Simulation summary

Crystal & Symmetry & Case & Method & Ionization energy [eV] \\
\hline
Zn₅Se₄Te & I4̄m2, #119 & (100) facet, 8.1 Å thick layer & BLYP+D3(BJ) & 5.01 \\
CdI2-type magnesium bromide & - & atomically thin sheet, 4 layers thick & r2SCAN+D3(BJ) & 7.66 \\